When C diffusion into the Ni/Si-terminated NiSi(010) surface (axes b < a < c, 1.7 C atoms/nm², from its most stable site up to 2.15 Å deep to that 2.15 to 4.3 Å deep) is calculated with rev-vdW-DF2 (remark: not checked against measurements; a host atom moved far off its site; the saddle leads to a state with a displaced host atom), the overall barrier (without zero-point energy) is 1.64 eV, the zero-point correction to the barrier is -0.01 eV and the rate prefactor (300 °C) is 4.6e+12 s⁻¹.